Crystal & Space group & System & Functional & Direction-averaged surface stress (tensile positive) [N/m] \\
\hline
Ni2FeGa & Fm-3m & (111) surface, ending in half a plane of Ga over Ni & DFT (r2SCAN) & 2.3 \\
anti-NiAs-type BRh & - & (0001) face, half a plane of Rh termination above B & DFT (r2SCAN) & 3.4 \\
Ca$_5$Si$_4$ & C2/m, monoclinic & (010) face, Ca$_5$Si$_4$ termination above Ca$_5$Si$_4$ & DFT (r2SCAN) & 0.5 \\
larnite (Ca$_2$O$_4$Si) & - & (001) face, CaO termination above O & DFT (r2SCAN) & 0.4 \\